DFT (r2SCAN) predicts that the (100) Hf2IrCo2 surface (P4/mbm) (9.9 Å thick layer) (remark: doubtful: the reference from which the result counts may be unsound) has a surface energy of 1.9 J m-2.
SCAN+rVV10 predicts that the (100) BaSiTe3 surface (P-1) (16.9 Å thick layer) (remark: doubtful: it includes the strain energy of another functional's geometry) has a surface energy of 0.2 J m-2.
hybrid DFT (HSE06) predicts that the (010) Sc3Cu surface (Immm) (4.8 Å thick layer) (remark: doubtful: it includes the strain energy of another functional's geometry) has a surface energy of 1.2 J m-2.
BEEF-vdW predicts that the (100) Zr2FeSi2 surface (P4/mbm) (9.2 Å thick layer) (remark: doubtful: it includes the strain energy of another functional's geometry) has a surface energy of 2.2 J m-2.
DFT (PBEsol) predicts that the (110) ScAg8 surface (I4/mmm) (18.3 Å thick layer) has a surface energy of 1.1 J m-2.
BLYP gives the (11-20) Li6AsSb surface (P-6m2) (6.7 Å thick layer) (remark: doubtful: it includes the strain energy of another functional's geometry) a surface energy of 0.5 J m-2.
MS1 gives the (100) TaVO5 surface (P4/n) (13.6 Å thick layer) (remark: doubtful: it includes the strain energy of another functional's geometry) a surface energy of 0.7 J m-2.
PET-OMAD-S (machine-learned potential) predicts that the (10-10) MgYRh surface (P-62m) (6.3 Å thick layer) has a surface energy of 1.2 J m-2.
PET-OMat-S (machine-learned potential) gives the (100) MgAg2GeSe4 surface (I-4) (11.9 Å thick layer) a surface energy of 0.4 J m-2.
SOGGA predicts that the (001) surface of Au8ZnAl2 (P-1) (6.6 Å film) (remark: doubtful: it includes the strain energy of another functional's geometry) has a surface energy of 1.1 J m-2.
DFT (PBEsol) gives the (100) NbW8 surface (I4/mmm) (14.3 Å thick layer) a surface energy of 4.4 J m-2.
DFT (PBEsol) gives the (001) NiTa2O6 surface (P42/mnm) (9.0 Å thick layer) a surface energy of 2.3 J m-2.